DFT results

compound	symmetry	functional	formation energy [eV/atom]
ZrRbCsCl6	F-43m	GGA-PBEsol	-2.07